First-principles data

Crystal	Symmetry	System	Functional	Electron effective mass [electron masses]
Tl3ClBr2	P-6m2, #187	(0001)-plane biaxial strain: +1.2%	rSCAN	0.30
anhydrous cadmium sulfate (CdSO4)	I-4, #82	-	TPSS	0.70